Calculated properties

GGA-PBEsol predicts that the (010) surface of RbInP (C2/m) (6.2 Å film) has an E_vac − E_CBM of 2.70 eV.
GGA-PBEsol gives V9Zn2Si16 (P1) (far pair) (remark: doubtful) an energy change ΔE on forming the pair from isolated defects of 0.197 eV.
LDA gives P replacing Se in rhombohedral Hg2Zn2SeTe3 (R3m, #160) (1/4 substitution) (remark: doubtful: it includes the strain energy of another functional's geometry) a substitution energy E_sub of 1.17 eV.
r²SCAN predicts that the (10-10) surface of MgScNi (P-62m) (12.1 Å film) has a density of states within about 0.2 eV of the Fermi energy of 0.798 states/eV per atom.